{"formula": "SrGe4", "sg": "R-3m", "case": "start: HSE06", "xc": "G0W0 from HSE06 with spin-orbit coupling", "margin of the class by G0W0 [eV]": 0.30, "inversion energy by G0W0 (negative if inverted) [eV]": -0.30, "lasting inversion energy by G0W0 [eV]": -0.30}
{"formula": "BiNi₂MoO₄NF₂", "sg": "Cm", "xc": "HSE", "theoretical band gap [eV]": 3.04}